DFT results

formula  space group  method  electronic DOS in a window of about ±0.4 eV centered on the Fermi energy [states/eV per atom]
NbS (niobium monosulfide)  #187  SCAN  0.576